Q: What does vdW-DF2 give for a substitutional gallium impurity at the tin site (site 3 of 6) in AuCuSn2 (space group P1, No. 1) (1 out of 12) (remark: doubtful: it includes the strain energy of another functional's geometry)?
A: The substitution energy is -0.2 eV.

Task: estimate the DFT (r2SCAN) result for a substitutional silver impurity at the lithium site in LiLa2FeO6 (space group R-3, No. 148) (1 out of 4) (remark: not the ground state).
Answer: net spin moment of the cell 12 μB and largest spin moment on one atom 2.509 μB

Q: What does r2SCAN+D3(BJ) give for an ultrathin sheet of TeSe2 (space group R-3m, No. 166) (3-layer slab)?
A: The ionization energy is 5.6 eV.

Task: estimate the WC result for Rh2AgZn3 (space group P4/mmm, No. 123) (remark: doubtful: it includes the strain energy of another functional's geometry).
Answer: formation energy -0.3 eV per atom

Q: What does DFT (PBEsol) give for NbO (space group Pm-3m)?
A: The density of states within about 0.4 eV of the Fermi level is 0.393 states/eV per atom.

Task: estimate the HISS result for a (0001)-oriented slab of Ir2In3 (approx. thickness 11 Å, Zn instead of the outermost In) (remark: doubtful).
Answer: work function 4.2 eV

Task: estimate the OFR2 result for a neutral vacancy on the gallium sublattice (8-fold site) in Mg4LaGa3 (space group P4/mmm, No. 123) (supercell size: 32 atoms).
Answer: density of states within about 0.4 eV of the Fermi level 0.373 states/eV per atom

Task: estimate the DFT (r2SCAN) result for the (11-20) surface of Ga3AlP2Sb2 (space group P3m1) (8.2 Å film).
Answer: surface energy 0.5 J/m²

Task: estimate the DFT (r2SCAN) result for neutral interstitial hydrogen in HfPdCu (space group P4/nmm, No. 129) (relative to the pure elements, supercell of 24 atoms).
Answer: formation energy 0.3 eV

Task: estimate the DFT (PBEsol) result for neutral interstitial helium in Mg2TiSiN4 (space group Pmn21, No. 31) (relative to the pure elements, supercell of 32 atoms).
Answer: formation energy 1.3 eV

Q: What does r2SCAN+SOC give for the (010) surface of Au2Ag7Ga2 (space group C2/m) (4.0 Å film) (remark: doubtful)?
A: The density of states within about 0.2 eV of the Fermi level is 0.366 states/eV per atom.

Task: estimate the DFT (PBEsol) result for CrCuAl (space group P4/nmm, No. 129).
Answer: volume 12 Å³ per atom